Crystal  Space group  Case  Functional  Remark  Result
IrSi  Pnma  Be migration by the vacancy mechanism, on Si's site, paired with a vacancy of Si, axes b < a < c, rich limits set by the pure elements or spontaneous vacancies, ignoring other compounds  RPBE on r²SCAN geometries  the same calculation in r2SCAN missed its lab check; diffusion in real samples may be far faster  activation energy of diffusion with equilibrium vacancies, Ir-rich 2.54 eV; activation energy of diffusion with equilibrium vacancies, Si-rich 3.87 eV
Ti2CN  I4_1/amd, no. 141  vacancy-assisted lanthanum migration, ordered compound, not a random alloy, X_Ti–V_Ti pair (X = migrating atom)  optB86b-vdW on r²SCAN geometries  the same calculation in r2SCAN missed its lab check; diffusion in real samples may be far faster  equilibrium-vacancy diffusion activation energy with μ_Ti set to bulk Ti 9.59 eV
RuSi  Pm-3m, no. 221  vacancy-assisted cobalt migration, substitutional on the Ru site, paired with a Ru vacancy, chemical potentials limited by the elemental phases or spontaneous vacancy formation, competing compounds neglected  optB86b-vdW on r²SCAN geometries  the same calculation in r2SCAN missed its lab check; an upper bound; diffusion in real samples may be far faster  activation energy of diffusion with equilibrium vacancies, Ru-rich 4.70 eV; activation energy of diffusion with equilibrium vacancies, Si-rich 4.10 eV
ScAl  Pm-3m, no. 221  vacancy-assisted molybdenum migration, initial Mo substitution on the Sc sublattice with an Sc vacancy, most stable pair places Mo on an Al site, chemical-potential bounds set by the pure elements or zero vacancy formation energy, no other compounds considered  r²SCAN  this method missed its lab check; the whole cell distorts, so it may depend on the cell's size; diffusion in real samples may be far faster  activation energy of diffusion with equilibrium vacancies, Sc-rich 2.62 eV; activation energy of diffusion with equilibrium vacancies, Al-rich 1.64 eV
MoN  Pnma, no. 62  vacancy-assisted magnesium migration, on the Mo site, paired with a V_Mo, axes b < c < a, rich limits from the pure elements or spontaneous vacancy formation, competing phases ignored  PBEsol on r²SCAN geometries  the same calculation in r2SCAN missed its lab check; the perfect host can distort, which makes this less sure; a structure wasn't relaxed in its final electronic state; diffusion in real samples may be far faster  activation energy of diffusion with equilibrium vacancies, Mo-rich 4.01 eV; activation energy of diffusion with equilibrium vacancies, N-rich 2.94 eV
NiSi  Pnma, no. 62  vacancy-assisted rhodium migration, solute Rh substituted for Si plus an Si vacancy as the starting pair, whose minimum-energy configuration has Rh on the Ni site, b < a < c, rich conditions bounded by the pure elements or by vacancies forming spontaneously, ignoring competing phases  PBEsol on r²SCAN geometries  the same calculation in r2SCAN missed its lab check; may not be converged with the cell's size; an upper bound; diffusion in real samples may be far faster  activation energy of diffusion with equilibrium vacancies, Ni-rich 1.45 eV; activation energy of diffusion with equilibrium vacancies, Si-rich 2.63 eV
Ti  P6_3/mmc, no. 194  vacancy-assisted bismuth migration, on the Ti sublattice, in a pair with one Ti vacancy  PBEsol on r²SCAN geometries  the same calculation in r2SCAN missed its lab check on differences between solutes  intrinsic diffusion activation energy (equilibrium vacancies) 2.45 eV; Q at fixed vacancy concentration 0.24 eV
Ru2Al3  I4/mmm  Fe migration by the vacancy mechanism, on Al's site, paired with a vacancy of Al, rich limits set by the pure elements or spontaneous vacancies, ignoring other compounds  optB86b-vdW on r²SCAN geometries  the same calculation in r2SCAN missed its lab check; an upper bound; diffusion in real samples may be far faster  activation energy of diffusion with equilibrium vacancies, Ru-rich 2.53 eV; activation energy of diffusion with equilibrium vacancies, Al-rich 3.65 eV
RhAl  Pm-3m, no. 221  vacancy-assisted antimony migration, substitutional on the Al site, paired with an Al vacancy, chemical potentials limited by the elemental phases or spontaneous vacancy formation, competing compounds neglected  optB86b-vdW on r²SCAN geometries  the same calculation in r2SCAN missed its lab check; an upper bound; diffusion in real samples may be far faster  activation energy of diffusion with equilibrium vacancies, Rh-rich 1.44 eV; activation energy of diffusion with equilibrium vacancies, Al-rich 3.17 eV
OsAl  Pm-3m, no. 221  vacancy-assisted ruthenium migration, substitutional on the Al site, paired with an Al vacancy, chemical potentials limited by the elemental phases or spontaneous vacancy formation, competing compounds neglected  r²SCAN  this method missed its lab check; an upper bound; diffusion in real samples may be far faster  activation energy of diffusion with equilibrium vacancies, Os-rich 6.13 eV; activation energy of diffusion with equilibrium vacancies, Al-rich 7.01 eV
V2AlC  P6_3/mmc, no. 194  vacancy-assisted chromium migration, on the Al sublattice, in a pair with one Al vacancy  RPBE on r²SCAN geometries  the same calculation in r2SCAN missed its lab check; diffusion in real samples may be far faster  equilibrium-vacancy diffusion activation energy with μ_Al set to bulk Al 3.65 eV
ZrSi2  Cmcm  K migration by the vacancy mechanism, on Si's site, paired with a vacancy of Si, axes c < a < b, rich limits set by the pure elements or spontaneous vacancies, ignoring other compounds  RPBE on r²SCAN geometries  the same calculation in r2SCAN missed its lab check; diffusion in real samples may be far faster  activation energy of diffusion with equilibrium vacancies, Zr-rich 0.75 eV; activation energy of diffusion with equilibrium vacancies, Si-rich 1.58 eV